Sc4AuIn3 (space group P4/mmm); DFT (PBEsol); ΔHf -0.6 eV per atom
Zr₆AgIn (space group Pm3̄, cubic); r²SCAN+D3(BJ)-ATM; ΔHf -0.2 eV per atom
CuAgHgSnS₄ (space group I4̄, tetragonal); r²SCAN+D3(BJ)-ATM; ΔHf -0.4 eV per atom
InGa₄N₂As₃ (space group R3m, rhombohedral); DFT-LDA (remark: doubtful: it includes the strain energy of another functional's geometry); ΔHf -0.1 eV per atom
Ti₄Pt₃NiGe₄ (space group R3m, rhombohedral); AM05 (remark: doubtful: it includes the strain energy of another functional's geometry); ΔHf -0.8 eV per atom
Be₂Pb₃S₃Se₂ (space group R3̄m, rhombohedral); DFT-LDA (remark: doubtful: it includes the strain energy of another functional's geometry); ΔHf -0.4 eV per atom
ScTiPd₄Al₂ (space group P4/mmm, tetragonal); DFT (PBEsol); ΔHf -0.9 eV per atom
InAgZn (space group P6̄m2, hexagonal); PET-MAD-S 1.6 (machine-learned potential); ΔHf 0.1 eV per atom
Ba2HFBr2 (space group P-4m2); r2SCAN meta-GGA; ΔHf -2.6 eV per atom
Mg₂Zn₄S₅Se (space group Pmm2, orthorhombic); BEEF-vdW; ΔHf -0.8 eV per atom
In₃TePS (space group P3m1, trigonal); r2SCAN meta-GGA; ΔHf -0.4 eV per atom
RbCuS (space group I4/mmm), started as I4/mmm; r2SCAN meta-GGA; ΔHf -0.8 eV per atom
BaCu2SnS2Se2 (space group C2); DFT-LDA (remark: doubtful: it includes the strain energy of another functional's geometry); ΔHf -0.8 eV per atom
Ti3ZnC (space group P63/mmc); DFT-LDA; ΔHf -0.5 eV per atom
ordered ZnS₀.₈Te₀.₂ (space group R3m, rhombohedral); DFT-LDA (remark: doubtful: it includes the strain energy of another functional's geometry); ΔHf -0.7 eV per atom
Cd₂BeSeTe₂ (space group P3m1, trigonal); WC (remark: doubtful: it includes the strain energy of another functional's geometry); ΔHf -0.4 eV per atom